{"formula": "trigonal Nb3MnLi3O7", "sg": "P3m1", "xc": "r²SCAN+U, by a search for non-collinear orders", "net moment with spins free to turn [μB per formula unit]": 0.00}
{"formula": "monoclinic GaSb3O6", "sg": "Cc", "case": "spin polarisation off", "xc": "r²SCAN+U+rVV10", "volume [Å³ per atom]": 15.0}
{"formula": "trigonal MgSb4Te4", "sg": "P-3m1", "xc": "r²SCAN+rVV10", "formation energy [eV per atom]": -0.28}
{"formula": "AlMo3O6", "sg": "R-3", "xc": "r²SCAN+U", "volume [Å³ per atom]": 11.1}
{"formula": "rhombohedral Rh3Co2Fe3", "sg": "R-3m", "xc": "DFT-r2SCAN", "shear modulus [GPa]": 98, "Young's modulus [GPa]": 255}
{"formula": "cubic BiOF", "sg": "P213", "xc": "DFT-r2SCAN", "net magnetic moment [μB per atom]": 0.00}
{"formula": "orthorhombic Fe5V12B2", "sg": "Cmmm", "xc": "DFT-r2SCAN", "largest atomic moment [μB]": 2.62, "magnetisation [T]": 0.08, "size of the spin polarisation at Fermi level [%]": 0.00}
{"formula": "tetragonal CoBiYO6", "sg": "P4/nmm", "xc": "r²SCAN+U+rVV10", "formation energy [eV per atom]": -1.55}